Computed values

1. inverse perovskite InNd₃N: DFT (r2SCAN) unscreened intraband plasma energy 3.20 eV, lowest plasmon frequency 0.65 eV, interband transition threshold 0.79 eV, energy width of the transparent range above the plasmon 0.14 eV, solar absorptance αs (opaque) 49 %, visible light transmittance of a 10 nm film 22 %
2. Ni₃FeB₂ (space group Fmm2): DFT (r2SCAN) unscreened intraband plasma energy 4.14 eV, lowest principal unscreened plasma frequency 3.94 eV, lowest plasmon frequency 23.34 eV, solar absorptance αs (opaque) 41 %, visible light transmittance of a 10 nm film 21 %, spectral width of the indefinite-permittivity range 0.00 eV
3. Sn₂Pd₄SrBa (space group P6̄m2): DFT (r2SCAN) unscreened intraband plasma energy 5.64 eV, lowest principal unscreened plasma frequency 1.50 eV, lowest plasmon frequency 9.81 eV, plasmonic quality factor −ε1/ε2 at 633 nm 0.44, solar absorptance αs (opaque) 39 %, visible light transmittance of a 10 nm film 51 %
4. In₃IrRh₂ (space group Cmmm): DFT (r2SCAN) unscreened intraband plasma energy 4.29 eV, lowest principal unscreened plasma frequency 4.05 eV, lowest plasmon frequency 12.81 eV, solar absorptance αs (opaque) 46 %, visible light transmittance of a 10 nm film 31 %, spectral width of the indefinite-permittivity range 0.00 eV
5. kappa-Mo₄Zr₉O₃: DFT (r2SCAN) unscreened intraband plasma energy 1.89 eV, lowest principal unscreened plasma frequency 1.55 eV, lowest plasmon frequency 9.50 eV, solar absorptance αs (opaque) 41 %, visible light transmittance of a 10 nm film 18 %, spectral width of the indefinite-permittivity range 0.00 eV
6. Pt3Ga2Ge (space group P21/m): DFT (r2SCAN) unscreened intraband plasma energy 4.60 eV, lowest principal unscreened plasma frequency 2.97 eV, lowest plasmon frequency 17.65 eV, plasmonic quality factor −ε1/ε2 at 633 nm 0.04, solar absorptance αs (opaque) 42 %, visible light transmittance of a 10 nm film 23 %
7. Sc₄As₂SeS (space group P2/m): DFT (r2SCAN) unscreened intraband plasma energy 4.67 eV, lowest principal unscreened plasma frequency 4.55 eV, lowest plasmon frequency 1.42 eV, energy width of the transparent range above the plasmon 0.00 eV, solar absorptance αs (opaque) 57 %, visible light transmittance of a 10 nm film 53 %
8. GaIr (space group P2₁3): DFT (r2SCAN) unscreened intraband plasma energy 2.15 eV, lowest plasmon frequency 19.20 eV, solar absorptance αs (opaque) 49 %, visible light transmittance of a 10 nm film 24 %, avg. Im ε_inter for λ from 800 to 2500 nm 21
9. SnLaTe (space group I4/mmm): r2SCAN+rVV10 unscreened intraband plasma energy 4.34 eV, lowest principal unscreened plasma frequency 1.57 eV, lowest plasmon frequency 14.60 eV, solar absorptance αs (opaque) 53 %, visible light transmittance of a 10 nm film 54 %, spectral width of the indefinite-permittivity range 0.21 eV
10. BiAu₈Sr₃ (space group R3m): DFT (r2SCAN) unscreened intraband plasma energy 2.82 eV, lowest principal unscreened plasma frequency 1.78 eV, plasmonic quality factor −ε1/ε2 at 633 nm 0.42, solar absorptance αs (opaque) 37 %, visible light transmittance of a 10 nm film 30 %, spectral width of the indefinite-permittivity range 0.00 eV
11. D024 Pt₃Hf: DFT (r2SCAN) unscreened intraband plasma energy 2.06 eV, lowest principal unscreened plasma frequency 1.86 eV, lowest plasmon frequency 13.43 eV, solar absorptance αs (opaque) 46 %, visible light transmittance of a 10 nm film 15 %, spectral width of the indefinite-permittivity range 0.00 eV
12. Pd₁₅Y₄Sb (space group P4/mmm): DFT (r2SCAN) unscreened intraband plasma energy 3.37 eV, lowest principal unscreened plasma frequency 2.88 eV, lowest plasmon frequency 9.52 eV, solar absorptance αs (opaque) 48 %, visible light transmittance of a 10 nm film 22 %, spectral width of the indefinite-permittivity range 0.00 eV